HSE06 ΔSCF on r²SCAN+rVV10 geometries predicts that a C atom (in C2H5S; bonded to 3 H and C) of reacted EtSH (split into C2H5S (on Y) and H (on O)) on (111) facet of Y2O3 in the bixbyite structure, hydroxylated to 3.1 bridging OH per nm² (adsorbate coverage of 0.52 per nm²) (remark: its lab check passed, but had no case like this; other products may be lower) has an E_B(C 1s) (adsorbate-free surface E_vac = 0, calibrated to one experimental line) of 289.14 eV.